crystal	symmetry	method	result
BaCu3V2O8(OH)2	C2/m	HSE06	theoretical E_gap 3.47 eV
Ca₂N	R3̄m	r2SCAN	calculated density 2.17 g/cm^3; E_compound − E_competing phases -80 meV/atom; atomization energy per atom 3.88 eV per atom; density of states at the Fermi level 0.26 per eV per atom